Formula; Symmetry; Theory; Re(ε) at 633 nm; Absorptive part ε_2 of the complex permittivity for 633 nm light
hexagonal ScTiSi; P-62m, hexagonal; r2SCAN; 3.1; 16